Calculated properties

When the second TS in the cleavage of the Ta-N linkage of the TaO(OH)2-NHTaO(OH)2 cluster by HCl in water, modelling the surface oxide on an Ta nitride (3 further explicit waters, etchant at 1 mol/L, its parts already together, a path on which the metal first binds the new group; at this point: Ta-N breaks and H transfer) is calculated with B3LYP-D4/C-PCM, the interatomic distance r(Ta-N) for the bond to the departing group is 3.280 angstrom and the abs(ν_imag) is 32 cm⁻¹.